First-principles data

[r2SCAN on HSE06 geometries] alpha-quartz SiO₂ [P3₂21], Zr–vacancy defect pair (Zr_Si–V_O), charge +1, spin 1/2, about C1 symmetry, nucleus: O with 2 Si at 1.61 Å, 3.77 Å from the atom with the most spin (remark: this charge is never the stable one): ¹⁷O quadrupole coupling constant = -4.92 MHz, net unpaired spin inside the atomic Voronoi polyhedron = 0.004 electrons